Calculated properties

According to LDA, Ni1 V1 (P4/mmm, No. 123) (-1% uniaxial strain along [001]) has a computed VBM–CBM gap of 0.00 eV.